DFT results

| crystal | space group | system | theory | remark | result |
|---|---|---|---|---|---|
| (10-10)-oriented hexagonal Pt1 Sc1 Y1 surface | P-62m | 18.3 Å film | SCAN+rVV10 | - | density of electronic states g(E) within roughly 0.2 eV on either side of the Fermi level 1.072 states/eV per atom |
| Cu2 In3 Mg3 Rh1 | - | slab model of the (10-10) surface, about 13 Å thick (on the ordered crystal's own axes) | r2SCAN | - | density of electronic states g(E) within roughly 0.2 eV on either side of the Fermi level 0.355 states/eV per atom |
| CaMgAuIn | C2/m | (110) surface, 4.1 Å film | PBEsol | doubtful | density of electronic states g(E) within roughly 0.2 eV on either side of the Fermi level 0.712 states/eV per atom |
| EuIrSn2 | Cmcm | (001) surface, 15.0 Å film | HSE06 | - | density of electronic states g(E) within roughly 0.2 eV on either side of the Fermi level 0.388 states/eV per atom; spin polarisation of the electronic states near the Fermi level 8.17 %; maximum atom-resolved spin moment 6.939 μB |
| (11-20)-oriented trigonal C4 Si2 Ti1 W1 surface | P3m1 | 7.9 Å film | PBEsol | - | density of electronic states g(E) within roughly 0.2 eV on either side of the Fermi level 0.289 states/eV per atom |
| TaMo2S6 | Cm | sheet, 2 layers | vdW-DF-cx | - | density of electronic states g(E) within roughly 0.2 eV on either side of the Fermi level 0.315 states/eV per atom |
| (100)-oriented monoclinic Ca3 Pd1 Zn8 surface | C2/m | 13.1 Å film | optB88-vdW | - | density of electronic states g(E) within roughly 0.2 eV on either side of the Fermi level 0.417 states/eV per atom |
| (110)-oriented half-Heusler HfRuSb surface | - | 17.7 Å film | LDA | - | density of electronic states g(E) within roughly 0.2 eV on either side of the Fermi level 1.080 states/eV per atom |
| (001)-oriented orthorhombic Cu1 Sn2 Sr1 surface | Cmcm | 9.0 Å film | HSE06 | - | density of electronic states g(E) within roughly 0.2 eV on either side of the Fermi level 0.368 states/eV per atom |
| B1 Pt2 | - | slab model of the (010) surface, about 8 Å thick | PBEsol | doubtful | density of electronic states g(E) within roughly 0.2 eV on either side of the Fermi level 0.323 states/eV per atom |
| (110)-oriented cubic Mg1 Ti1 Zn2 surface | Fm-3m | 8.9 Å film | PBEsol | doubtful | density of electronic states g(E) within roughly 0.2 eV on either side of the Fermi level 0.798 states/eV per atom |
| (110)-oriented tetragonal Ta1 V1 W4 surface | P4/mmm | 8.9 Å film | HSE06 | - | density of electronic states g(E) within roughly 0.2 eV on either side of the Fermi level 0.517 states/eV per atom |
| monoclinic Ge1 Ni2 Si1 | P2$_{1}$/m | - | LDA | - | density of electronic states g(E) within roughly 0.2 eV on either side of the Fermi level 0.283 states/eV per atom |
| (101)-oriented tetragonal Ti4 Zr1 surface | I4/m | 10.5 Å film | optB88-vdW | - | density of electronic states g(E) within roughly 0.2 eV on either side of the Fermi level 1.532 states/eV per atom |
| (110)-oriented tetragonal Al1 Co5 Ga4 surface | P4/mmm | 6.0 Å film | HSE06 | - | density of electronic states g(E) within roughly 0.2 eV on either side of the Fermi level 0.411 states/eV per atom |
| (110)-oriented tetragonal Ag5 Mg4 Zn1 surface | P4/mmm | 4.6 Å film | r2SCAN+SOC | - | density of electronic states g(E) within roughly 0.2 eV on either side of the Fermi level 0.470 states/eV per atom |
| (100)-oriented monoclinic Al6 Ti1 surface | C2/m | 4.7 Å film | HSE06 | doubtful | density of electronic states g(E) within roughly 0.2 eV on either side of the Fermi level 0.384 states/eV per atom |
| (10-11)-oriented rhombohedral Co2 Cu2 Ni1 surface | R-3m | 6.4 Å film | PBEsol | - | density of electronic states g(E) within roughly 0.2 eV on either side of the Fermi level 1.026 states/eV per atom; spin polarisation of the electronic states near the Fermi level -67.96 %; maximum atom-resolved spin moment 1.845 μB |
| (010)-oriented orthorhombic Mo2 Rh1 Ta3 surface | Cmmm | 13.4 Å film | HSE06 | - | density of electronic states g(E) within roughly 0.2 eV on either side of the Fermi level 0.552 states/eV per atom |
| Hf5TaFe4 | P4/mmm | (101) surface, 9.2 Å film | HSE06 | - | density of electronic states g(E) within roughly 0.2 eV on either side of the Fermi level 0.392 states/eV per atom |
| (100)-oriented tetragonal Pd2 Sn1 Ti1 surface | I4/mmm | 8.5 Å film | r2SCAN+D3(BJ)-ATM | - | density of electronic states g(E) within roughly 0.2 eV on either side of the Fermi level 0.975 states/eV per atom |
| (010)-oriented monoclinic Cu1 Ni3 Sn3 surface | Cm | 6.1 Å film | HSE06 | - | density of electronic states g(E) within roughly 0.2 eV on either side of the Fermi level 0.401 states/eV per atom |
| (101)-oriented tetragonal Hf4 Nb1 Zn5 surface | P4/mmm | 6.5 Å film | HSE06 | - | density of electronic states g(E) within roughly 0.2 eV on either side of the Fermi level 0.725 states/eV per atom |
| (100)-oriented tetragonal Al3 Co1 surface | P4$_{2}$/mnm | 15.5 Å film | r2SCAN | - | density of electronic states g(E) within roughly 0.2 eV on either side of the Fermi level 0.415 states/eV per atom |
| monoclinic Ga2 In2 La3 | C2/m | - | PBEsol | - | density of electronic states g(E) within roughly 0.2 eV on either side of the Fermi level 0.809 states/eV per atom; G$_{VRH}$ 27.94 GPa; isotropic Young's modulus in the Voigt–Reuss–Hill (VRH) scheme 71.66 GPa; Poisson's ratio ν$_{H}$ in the Hill approximation 0.282; polycrystalline P-wave velocity 3.695 km/s; speed of sound (shear waves, polycrystal) 2.034 km/s |
| Sc4Ru2PdGa | R-3m | (11-20) surface, 6.8 Å film | HSE06 | - | density of electronic states g(E) within roughly 0.2 eV on either side of the Fermi level 0.498 states/eV per atom |
| (11-20)-oriented rhombohedral Ga1 La1 Pd2 surface | R-3m | 8.8 Å film | PBEsol | - | density of electronic states g(E) within roughly 0.2 eV on either side of the Fermi level 0.646 states/eV per atom |
| (110)-oriented cubic Nb1 Ni1 Sn1 surface | F-43m | 10.5 Å film | LDA | - | density of electronic states g(E) within roughly 0.2 eV on either side of the Fermi level 0.511 states/eV per atom |
| (101)-oriented tetragonal Ga3 Nb1 Zr4 surface | I4/mcm | 11.7 Å film | r2SCAN | - | density of electronic states g(E) within roughly 0.2 eV on either side of the Fermi level 0.998 states/eV per atom |
| tetragonal Cr1 Nb2 Ru1 | P4/mmm | - | r2SCAN+SOC | - | density of electronic states g(E) within roughly 0.2 eV on either side of the Fermi level 0.395 states/eV per atom |
| IrPdCuGa | F-43m | (110) surface, 10.6 Å film | optB88-vdW | - | density of electronic states g(E) within roughly 0.2 eV on either side of the Fermi level 0.560 states/eV per atom |
| PtAu4Ag4 | I4/mmm | (110) surface, 12.1 Å film | r2SCAN | - | density of electronic states g(E) within roughly 0.2 eV on either side of the Fermi level 0.228 states/eV per atom |